Calculated properties

With PBE, we obtain for a D022 NbGa3(100) slab (3.8-Å-thick slab) a workfunction of 3.86 eV. Calculations on Al2TaNbO8 in Cm with r2SCAN+rVV10 (remark: doubtful: it includes the strain energy of another functional's geometry) yield an enthalpy of mixing ΔH_mix from the Cmc21 end members AlTaO4 and AlNbO4 of 1.302 meV per atom. Calculations on the (010) surface of orthorhombic ZnSiN2 in Pna21 (12.6 Å film) with PBE yield an electron affinity χ of 3.59 eV. Calculations on rhombohedral Y2Sc2InN5 in R-3m with PBEsol yield a heat of formation of -1.53 eV atom⁻¹. Calculations on an A-Gd2O3(0001) slab (5.8-Å-thick slab) with SevenNet-0+D3(BJ) (machine-learned potential) yield a surface formation energy of 1.11 J m-2. Calculations on a rhombohedral AlGaO3(11-20) slab in R3c (4.9-Å-thick slab) with PBEsol yield a surface formation energy of 1.71 J m-2. With revPBE, we obtain for a tetragonal YTiGe(100) slab in P4/nmm (6.0-Å-thick slab) a near-Fermi-level density of states (DOS, window half-width ≈ 0.2 eV) of 1.473 states/eV per atom. With PBE0@PBE, we obtain for a rhombohedral Zn2SeTe(11-20) slab in R3m (4.2-Å-thick slab) an electron affinity χ of 2.68 eV. With PET-OMat-S (machine-learned potential), we obtain for a trigonal LiAuSn2(10-10) slab in P-3m1 (15.0-Å-thick slab) a surface formation energy of 0.51 J m-2. With PBEsol, we obtain for rhombohedral HfZrC2 in R-3m a cell volume per atom of 12.5 Å3/atom. With SevenNet-l3i5 (machine-learned potential), we obtain for rhombohedral Sc2InGaO6 in R3 a transverse elastic wave velocity in the polycrystal of 3.638 km s⁻¹ and a Debye temperature ΘD from the average sound velocity of 533.3 K. Calculations on monoclinic Si6CGe5 in Cm with GFN1-xTB (tight binding) yield a cell volume per atom of 20.7 Å3/atom. Calculations on rhombohedral InAu2BiSb2 in R3m with PBE yield a cell parameter a of 4.640 Å and a unit-cell parameter c of 26.33 Å. With PBE, we obtain for a hexagonal MoRuN2(11-20) slab in P6_3/mmc (7.2-Å-thick slab) a near-Fermi-level density of states (DOS, window half-width ≈ 0.2 eV) of 0.576 states/eV per atom. With PET-MAD-S 1.6 (machine-learned potential), we obtain for trigonal WMoN2 in P3m1 a cell volume per atom of 11.8 Å3/atom. With r2SCAN, we obtain for a neutral C interstitial in GeSi4C4Sn in Cm (30-atom cell) (remark: doubtful: the average over energy may be far from the value at the Fermi level itself, and can even change the other way) a near-Fermi-level density of states (DOS, window half-width ≈ 0.4 eV) of 0.033 states/eV per atom. Calculations on rhombohedral GaAlN2 in R-3m with HSE06@PBE yield a computed bandgap of 3.36 eV. Calculations on Cd2SSe in R3m with HSE06@PBE yield a computed largest Eg near the Fermi energy of 1.397 eV and a computed energy gap between occupied and unoccupied states of 1.397 eV. Calculations on the (11-20) surface of Cs6O2ICl in P-6m2 (8.1 Å film) with SCAN yield a VBM depth below vacuum of 2.48 eV. With HSE06@PBE, we obtain for an orthorhombic GeSiO4(100) slab in Pmn2_1 (8.4-Å-thick slab) an electron affinity χ of 5.30 eV. With HSE06@PBE, we obtain for a neutral missing O atom (V_{O}) (site 1 of 3) in monoclinic LaYO3 in Cm (biaxially strained by +4.5% in the (10-10) plane, cell of 30 atoms) a computed largest Eg near the Fermi energy of 3.631 eV and a computed energy gap between occupied and unoccupied states of 1.933 eV. With LDA, we obtain for a neutral missing Si atom (V_{Si}) in tetragonal NbSiP in P4/nmm (24-atom host supercell, chemical potentials taken from the elemental phases) (remark: doubtful: it includes the strain energy of another functional's geometry) a formation energy of 1.94 eV. Calculations on A15 Nb3Si in Pm-3n with PBEsol (remark: doubtful) yield a near-Fermi-level density of states (DOS, window half-width ≈ 0.4 eV) of 1.026 states/eV per atom. Calculations on trigonal InGaAlAs3 in P3m1 with SevenNet-0 (machine-learned potential) (remark: without LO-TO splitting) yield an ω_max(Γ) of 303 cm-1. Calculations on rhombohedral Ge in R-3m (+1.6% biaxial strain in the (111) plane) with r2SCAN yield a computed energy gap between occupied and unoccupied states of 0.035 eV. With GFN1-xTB (tight binding), we obtain for a neutral missing C atom (V_{C}) in cubic Si4Ge3C in P-43m (32 atoms per supercell) a near-Fermi-level density of states (DOS, window half-width ≈ 0.4 eV) of 0.349 states/eV per atom. Calculations on a monoclinic Li2TaNbN4(010) slab in C2/m (6.1-Å-thick slab) with WC yield a VBM depth below vacuum of 4.27 eV. With PBE, we obtain for a neutral C vacancy (site 1 of 5) in HfTa3WC5 in Cm (30-atom cell) a near-Fermi-level density of states (DOS, window half-width ≈ 0.4 eV) of 0.337 states/eV per atom. With PBE, we obtain for a rhombohedral TaCu(11-20) slab in R-3m (9.8-Å-thick slab) a workfunction of 3.76 eV. With GFN1-xTB (tight binding), we obtain for a neutral Si vacancy (site 5 of 6) in CSi3 in P3m1 (under -0.5% of biaxial strain in the (0001) plane, 32-atom cell) a near-Fermi-level density of states (DOS, window half-width ≈ 0.4 eV) of 0.217 states/eV per atom. With PET-MAD-S 1.6 (machine-learned potential), we obtain for monoclinic In2AlGa3As6 in C2 a heat of formation of -0.43 eV atom⁻¹. Calculations on substitutional Nb on the Ta site (Nb_{Ta}) (site 1 of 2) in monoclinic LaLuTa2O8 in C2 (sublattice concentration 1/4) with SevenNet-0 (machine-learned potential) yield a substitutional energy of 0.98 eV.